Calculated properties

Q: What does DFT (r2SCAN) give for LaRhZn4 (F-43m)?
A: The m_e* is 0.41 m_e.